Calculated properties

the gas-phase dissociation SiH(OH)2⁺ → Si(OH)2⁺ + H was studied in ωB97M-V//ωB97X-D3(BJ) (remark: not checked against measurements), where its reaction energy for dissociation at 0 K equals 3.96 eV. Si diffusion via vacancies in CuAl2 (space group I4/mcm) (occupying the Al lattice site, associated with a missing Al atom) was studied in PBEsol on r2SCAN geometries (remark: not checked against measurements; an upper bound; activation energies built on it missed their lab check), where its migration energy for three-dimensional diffusion equals 0.92 eV and its energy of the highest solute–vacancy exchange transition state above the lowest-energy solute–vacancy pair equals 0.80 eV.